formula & symmetry & theory & result \\
\hline
Fe$_3$GaAs & P-6m2 & r2SCAN & largest atomic magnetic moment 2.80 Bohr magnetons; magnetisation μ$_{0M}$ 1.21 T; magnitude of the spin polarization at the Fermi level 30 %; energetic preference for ferromagnetism over the lowest-lying alternative ordering 9 meV per magnetic atom \\
CaBe$_2$O$_3$ & Aea2 & r2SCAN & magnetization M 0.0 μ_B/atom \\